Q: What does r2SCAN+rVV10 give for orthorhombic Bi4O5Se (Cmme)?
A: The formation energy is -1.18 eV atom⁻¹.

Q: What does r2SCAN+U give for tetragonal Fe2O11Ru2Sr4 (I4/mmm)?
A: The formation energy is -2.20 eV atom⁻¹.

Task: estimate the r²SCAN result for SrMnCuGe2 (P42/mmc).
Answer: formation energy -0.45 eV atom⁻¹

Q: What does r2SCAN+U give for monoclinic CoO6SrTe2 (P21)?
A: The formation energy is -1.66 eV atom⁻¹.

Q: What does r²SCAN give for CaCuGe (P63/mmc) (no spin)?
A: The formation energy is -0.48 eV atom⁻¹.

Task: estimate the r2SCAN+rVV10 result for tetragonal CdRbSb (P4/nmm).
Answer: formation energy -0.51 eV atom⁻¹

Task: estimate the r2SCAN+U result for trigonal Ba2MgMoO6 (P-3m1).
Answer: formation energy -2.67 eV atom⁻¹

Task: estimate the r2SCAN+U result for orthorhombic NiO2 (Pnnm) (non-spin-polarized).
Answer: formation energy -0.58 eV atom⁻¹

Task: estimate the r²SCAN result for tetragonal AsCsIr2Sn (I4mm).
Answer: formation energy -0.42 eV atom⁻¹

Task: estimate the r2SCAN+rVV10 result for orthorhombic CuInLa2S2Se3 (Cmc21).
Answer: formation energy -1.60 eV atom⁻¹

Q: What does r²SCAN give for tetragonal Co4ScSi2 (P42/mnm) (non-spin-polarized)?
A: The formation energy is -0.43 eV atom⁻¹.

Q: What does r2SCAN+rVV10 give for hexagonal I3NeW (P-6)?
A: The formation energy is -0.05 eV atom⁻¹.